Compound, Symmetry, Case, Method, Remark, Result
Y3PdZn2, No. 164, -, PET-OMAD-S (machine-learned potential), -, G_VRH 30.21 GPa; aggregate Young's modulus Y (VRH) 79.60 GPa; C11 115.7 GPa; C12 57.20 GPa; C13 45.63 GPa; C33 125.2 GPa
LiAgTe, No. 67, -, r²SCAN-L, -, directionally averaged hole effective mass (harmonic mean) 0.579 m_e
Sc2AsPSe6Te2, No. 1, -, PET-OMat-S (machine-learned potential), -, formation energy per atom -0.53 eV/atom
RbInO2, No. 166, under uniaxial strain of +1.5% in the [0001] direction, DFT (r2SCAN), -, cell length a 3.344 Å; lattice constant c 19.51 Å; calculated density 6.125 g/cm³; mean nearest-neighbour distance 2.396 Å; d_min(Rb–first shell) 2.865 Å; longest center-to-vertex distance in the Rb coordination polyhedron 2.865 Å
AgSn4, No. 139, -, DFT-PBEsol, doubtful, density of electronic states g(E) within roughly 0.2 eV on either side of the Fermi level 0.457 states/eV per atom
AlGe2Sb, I-42d, -, SCAN+rVV10, doubtful: it includes the strain energy of another functional's geometry, formation energy per atom 0.04 eV/atom
Be2Zn3S4Se, No. 119, -, DFT-PBEsol, -, directionally averaged hole effective mass (harmonic mean) 0.412 m_e; G_VRH 42.40 GPa; aggregate Young's modulus Y (VRH) 108.5 GPa; C11 146.2 GPa; C12 34.30 GPa
TiTaCr4, F-43m, -, MACE-MPA-0 (machine-learned potential), without LO-TO splitting, top zone-centre optical mode 305 1/cm
TiIrAgCu, No. 216, keeping the TiIrPdCu lattice, DFT-PBEsol, -, density of electronic states g(E) within roughly 0.2 eV on either side of the Fermi level 0.613 states/eV per atom; mean carrier speed at the Fermi energy 4.267 10⁵ m/s
MgZn5Se4Te2, No. 157, -, DFT-PBEsol, -, bulk elastic modulus 56 GPa
Co4GaAl2Sn, No. 47, -, DFT-PBEsol, -, "alloy formation enthalpy from the Pmmm parent compounds Co4GaAl3 and Co4GaSn3 27.39 meV per atom; Poisson's ratio (Voigt–Reuss–Hill average) 0.300; speed of sound (longitudinal, polycrystalline) 6.056 km/s; polycrystalline transverse sound velocity 3.239 km/s; elastic-constant Debye temperature T_D 467.2 K"
SnHf4O9, No. 5, -, optB86b-vdW, -, formation energy per atom -3.23 eV/atom
ordered CdS0.5Se0.5, No. 115, -, hybrid DFT (HSE06), -, computed E_gap 1.75 eV
CaLaNi2As2, No. 164, -, DFT (r2SCAN), doubtful, c-axis resistivity due to electron-phonon scattering at room temperature 767.2 uOhm cm
Ba2SrIn2As2P2, No. 8, -, DFT (r2SCAN), -, formation energy per atom -1.03 eV/atom
YIrInGa4, P4/mmm, -, DFT-PBEsol, -, formation energy per atom -0.56 eV/atom